rMS-RPBEl run on AlGa₂YN₄ (Pm) finished: average electron effective mass = 0.18 m_e
r²SCAN run on CdPb₃SeTe₃ (Amm2) (remark: doubtful) finished: average electron effective mass = 0.25 m_e
PBEsol run on Ga₅P₄As (Imm2) (remark: doubtful) finished: average electron effective mass = 0.34 m_e
TASK run on Cr₄SeS₇ (Cm) finished: average electron effective mass = 1.33 m_e
r²SCAN run on Lu2Si2Se7 (C2/m) finished: average electron effective mass = 0.31 m_e
r²SCAN run on Na₂FrAsTe₄ (I4̄2m) finished: average electron effective mass = 0.61 m_e
r²SCAN run on Al₅Ga₂As₅P₂ (R3m) finished: average electron effective mass = 0.21 m_e
MVS run on Al₃P₂As (Imm2) (remark: doubtful) finished: average electron effective mass = 0.32 m_e
LDA run on GaAl2BAs4 (R3m) finished: average electron effective mass = 0.10 m_e
AM05 run on AuAgCs₃I (I4/mmm) finished: average electron effective mass = 0.32 m_e
r2SCAN+D3(BJ)-ATM run on AgMgCl₃ (R3̄) finished: average electron effective mass = 0.36 m_e
BEEF-vdW run on SrN3I (P21/m) finished: average electron effective mass = 1.31 m_e
r2SCAN+D3(BJ) run on Bi₂BaS₂O₄ (C2) finished: average electron effective mass = 0.35 m_e
r²SCAN run on ZnK₂GeO₄ (I4̄) finished: average electron effective mass = 0.40 m_e
r²SCAN run on Na₄Br₃I (Pm3̄m) finished: average electron effective mass = 0.32 m_e
r²SCAN run on SnSrLi₂Te₄ (I4̄2m) finished: average electron effective mass = 0.32 m_e
r2SCAN+D3(BJ) run on MoW₃O₈ (Pmm2) finished: average electron effective mass = 0.62 m_e
vdW-DF2 run on MgPb2HgTe4 (Pm) (remark: doubtful) finished: average electron effective mass = 0.18 m_e
EV93 run on Al₂InSc₂N₅ (R3m) finished: average electron effective mass = 0.51 m_e
HSE06 run on Be2Si2N3Sb (C2) finished: average electron effective mass = 0.67 m_e
r2SCAN+D3(BJ) run on HfRb₂F₄Cl₂ (C2/m) finished: average electron effective mass = 3.94 m_e
TASK run on In4GaAs5 (I-4) finished: average electron effective mass = 0.04 m_e
HSEsol run on CaCu2SiO4 (I-42m) finished: average electron effective mass = 0.40 m_e
mBEEF run on SrOBr (C2/m) (remark: doubtful) finished: average electron effective mass = 1.75 m_e
TASK run on AuY₂LiO₂Te₂ (P4̄m2) finished: average electron effective mass = 0.75 m_e
r²SCAN run on SrBaAsSbO₆ (Cm) (remark: doubtful) finished: average electron effective mass = 0.41 m_e
PBEsol run on LuBa₂O₃Br (P4/nmm) finished: average electron effective mass = 0.63 m_e
TASK run on Zn₄CaSe₅ (I4̄m2) finished: average electron effective mass = 0.21 m_e
SG4 run on ZnCdGe2P3As (P1) finished: average electron effective mass = 0.07 m_e
r2SCAN+rVV10 run on Al₂Ga₂BN₅ (R3m) finished: average electron effective mass = 0.42 m_e
AM05 run on Be2Hg2STe3 (Pmm2) (remark: doubtful: the gap is so narrow that the bands may be inverted) finished: average electron effective mass = 0.06 m_e
PBEsol run on Ga₅PAs₄ (I4̄) finished: average electron effective mass = 0.04 m_e